Task: estimate the PET-MAD-S 1.6 (machine-learned potential) result for the lithium magnesium nitride LiMgN in Pnma, #62 (-3% biaxial strain in the (100) plane).
Answer: energy relative to the unstrained structure 14.35 meV per atom and average in-plane stress (σxx + σyy)/2 (tensile > 0) -7.923 GPa